Calculations on the (11-20) surface of In4P3Sb (R3m) (4.3 Å film) with r²SCAN yield a mean distance to the nearest neighbour of 2.530 Å, a distance between the film's outermost nuclei of 3.298 Å and a shortest distance between two atoms of 2.485 Å.